Simulation summary

Within r²SCAN, Zn4W4Mo3N14 [P-6m2] (temperature: 300) is found to have a κL (avg., isotopically pure, 300 K, r2SCAN-BTE) of 19.44 W m-1 K-1, a τ_4ph⁻¹/τ_tot⁻¹ for heat-carrying modes (r2SCAN-BTE, T = 300 K) of 16.1 %, a Λ50 at 300 K (phonon BTE, r2SCAN) of 24.9 nm and a κL(isotopically pure)/κL(natural) − 1 (r2SCAN, 300 K) of 12.1 %.
SnAs2 [Pbam] (temperature: 300) was studied in r2SCAN+rVV10, where its κL (avg., isotopically pure, 300 K, r2SCAN-BTE) equals 6.83 W m-1 K-1, its τ_4ph⁻¹/τ_tot⁻¹ for heat-carrying modes (r2SCAN-BTE, T = 300 K) equals 9.2 % and its Λ50 at 300 K (phonon BTE, r2SCAN) equals 49.8 nm.
NbWReS6 [P1] (temperature: 300) was studied in r2SCAN+rVV10, where its κL (avg., isotopically pure, 300 K, r2SCAN-BTE) equals 56.47 W m-1 K-1, its τ_4ph⁻¹/τ_tot⁻¹ for heat-carrying modes (r2SCAN-BTE, T = 300 K) equals 2.8 % and its Λ50 at 300 K (phonon BTE, r2SCAN) equals 210.1 nm.
Y4Si12O5 [P-3m1] (temperature: 300) was studied in r²SCAN, where its κL (avg., isotopically pure, 300 K, r2SCAN-BTE) equals 7.57 W m-1 K-1, its τ_4ph⁻¹/τ_tot⁻¹ for heat-carrying modes (r2SCAN-BTE, T = 300 K) equals 14.7 % and its Λ50 at 300 K (phonon BTE, r2SCAN) equals 17.5 nm.
W2Si3P6Se [P3m1] (temperature: 300) was studied in r2SCAN+rVV10, where its κL (avg., isotopically pure, 300 K, r2SCAN-BTE) equals 55.81 W m-1 K-1, its τ_4ph⁻¹/τ_tot⁻¹ for heat-carrying modes (r2SCAN-BTE, T = 300 K) equals 4.0 % and its Λ50 at 300 K (phonon BTE, r2SCAN) equals 174.3 nm.
Mg2Hf(CN2)N2 [P-3m1] (temperature: 300) was studied in r²SCAN, where its κL (avg., isotopically pure, 300 K, r2SCAN-BTE) equals 13.31 W m-1 K-1, its τ_4ph⁻¹/τ_tot⁻¹ for heat-carrying modes (r2SCAN-BTE, T = 300 K) equals 11.8 % and its Λ50 at 300 K (phonon BTE, r2SCAN) equals 16.1 nm.
Within r²SCAN, AgAlSe2 [P212121] (temperature: 300) is found to have a κL (avg., isotopically pure, 300 K, r2SCAN-BTE) of 0.46 W m-1 K-1, a τ_4ph⁻¹/τ_tot⁻¹ for heat-carrying modes (r2SCAN-BTE, T = 300 K) of 20.6 % and a Λ50 at 300 K (phonon BTE, r2SCAN) of 10.0 nm.
PbZnO2 [Pbca] (temperature: 300) was studied in r²SCAN, where its κL (avg., isotopically pure, 300 K, r2SCAN-BTE) equals 0.91 W m-1 K-1, its τ_4ph⁻¹/τ_tot⁻¹ for heat-carrying modes (r2SCAN-BTE, T = 300 K) equals 26.3 % and its Λ50 at 300 K (phonon BTE, r2SCAN) equals 13.8 nm.
Within r2SCAN+D4, TmOBr [R-3m] (temperature: 300) is found to have a κL (avg., isotopically pure, 300 K, r2SCAN-BTE) of 11.89 W m-1 K-1, a τ_4ph⁻¹/τ_tot⁻¹ for heat-carrying modes (r2SCAN-BTE, T = 300 K) of 7.0 % and a Λ50 at 300 K (phonon BTE, r2SCAN) of 43.0 nm.
Within r2SCAN+rVV10, WSeS [P-6m2] (temperature: 300) is found to have a κL (avg., isotopically pure, 300 K, r2SCAN-BTE) of 96.62 W m-1 K-1, a τ_4ph⁻¹/τ_tot⁻¹ for heat-carrying modes (r2SCAN-BTE, T = 300 K) of 4.0 % and a Λ50 at 300 K (phonon BTE, r2SCAN) of 299.1 nm.
Rb3KGa4O8 [P212121] (temperature: 300) was studied in r2SCAN+rVV10, where its κL (avg., isotopically pure, 300 K, r2SCAN-BTE) equals 1.05 W m-1 K-1, its τ_4ph⁻¹/τ_tot⁻¹ for heat-carrying modes (r2SCAN-BTE, T = 300 K) equals 25.8 % and its Λ50 at 300 K (phonon BTE, r2SCAN) equals 9.4 nm.
Within r2SCAN+rVV10, WMoS4 [R3m] (temperature: 300) is found to have a κL (avg., isotopically pure, 300 K, r2SCAN-BTE) of 114.57 W m-1 K-1, a τ_4ph⁻¹/τ_tot⁻¹ for heat-carrying modes (r2SCAN-BTE, T = 300 K) of 4.0 %, a Λ50 at 300 K (phonon BTE, r2SCAN) of 218.9 nm and an isotope effect P = κ_pure/κ_nat − 1 on the lattice thermal conductivity at 300 K in vdW-corrected r2SCAN of 24.5 %.
HgBe2Te3 [Fdd2] (temperature: 300) was studied in r²SCAN, where its κL (avg., isotopically pure, 300 K, r2SCAN-BTE) equals 2.34 W m-1 K-1, its τ_4ph⁻¹/τ_tot⁻¹ for heat-carrying modes (r2SCAN-BTE, T = 300 K) equals 12.2 % and its Λ50 at 300 K (phonon BTE, r2SCAN) equals 164.1 nm.
Within r²SCAN, Ga2AlN3 [P3m1] (temperature: 300) is found to have a κL (avg., isotopically pure, 300 K, r2SCAN-BTE) of 151.63 W m-1 K-1, a τ_4ph⁻¹/τ_tot⁻¹ for heat-carrying modes (r2SCAN-BTE, T = 300 K) of 3.9 %, a Λ50 at 300 K (phonon BTE, r2SCAN) of 182.0 nm and a κL(isotopically pure)/κL(natural) − 1 (r2SCAN, 300 K) of 19.1 %.
RbGaO2 [Pbca] (temperature: 300) was studied in r2SCAN+rVV10, where its κL (avg., isotopically pure, 300 K, r2SCAN-BTE) equals 1.30 W m-1 K-1, its τ_4ph⁻¹/τ_tot⁻¹ for heat-carrying modes (r2SCAN-BTE, T = 300 K) equals 27.5 % and its Λ50 at 300 K (phonon BTE, r2SCAN) equals 9.0 nm.
Lu2Si2O7 [P41212] (temperature: 300) was studied in r²SCAN, where its κL (avg., isotopically pure, 300 K, r2SCAN-BTE) equals 6.63 W m-1 K-1, its τ_4ph⁻¹/τ_tot⁻¹ for heat-carrying modes (r2SCAN-BTE, T = 300 K) equals 3.7 % and its Λ50 at 300 K (phonon BTE, r2SCAN) equals 62.1 nm.
Within r2SCAN+rVV10, Ni2WMoSe4Cl4 [P-6m2] (temperature: 300) (remark: without scattering by spins) is found to have a κL (avg., isotopically pure, 300 K, r2SCAN-BTE) of 23.62 W m-1 K-1.
Mg3Zn3Mn2Mo7ON14 [P3m1] was studied in r²SCAN (remark: without scattering by spins), where its κL (avg., isotopically pure, 300 K, r2SCAN-BTE) equals 20.96 W m-1 K-1.